DFT results

Compound, Space group, lab value, Method, ΔEf [eV/atom]
PaAsTe, P4/nmm, -, r2SCAN+D4, -1.04
CaHf2N4Y, "Imma, No. 74", -, r²SCAN, -1.92
Rh4Se3Si5, "P1, No. 1", -, r2SCAN+rVV10, -0.52
BiRh3S6, "P-31c, No. 163", -, r2SCAN+rVV10, -0.51
CaO4V2, "C2221, No. 20", -, r2SCAN+U, -2.80
Ag6Ge3P12Sn7, "R3, No. 146", -, r²SCAN, -0.05
Be2N2OSi, "I-4m2, No. 119", -, HSE, -1.80
Li3SrNiBi5, P21/m, -, r2SCAN+rVV10, -0.43
AlGeO3, "C2/m, No. 12", -, HSE, -2.34
Be2Al3BS8, P-4, -, r²SCAN, -1.09
Ca2Pr4Zn3, "I4/mmm, No. 139", -, r²SCAN, -0.21
CsGaHgSe3, "C2/c, No. 15", -, r²SCAN, -0.86
SrAg2Sn2, I4/mmm, -, r²SCAN, -0.38
rock salt CHf, "Fm-3m, No. 225", formation enthalpy -218.8 kJ/mol, r²SCAN, -1.09
Cd2CsMgRbTe4, "Pbam, No. 55", -, r2SCAN+rVV10, -0.96
Ga2InN8Ta3, "R-3m, No. 166", -, r2SCANh, -0.76
HgMg2, "P4/nmm, No. 129", "HgMg2 (phase not stated): formation enthalpy -79.9 kJ/mol, or -0.276 eV/atom (298 K, Knudsen effusion mass spectrometry)", r²SCAN, -0.17
Al2PbS4, "Cccm, No. 66", -, HSE, -1.07
MnCmO3, Pnma, -, r²SCAN, -2.88
BeCs2SnTe4, "C2/c, No. 15", -, r²SCAN, -0.78
CuGa3P2Se2, "P-4m2, No. 115", -, r²SCAN, -0.54
MoSb2, "C2/m, No. 12", -, r2SCAN+rVV10, -0.02
AsMgNa3, "P-3m1, No. 164", -, r²SCAN, -0.33
AgScSe2, "I41/amd, No. 141", -, r²SCAN, -1.22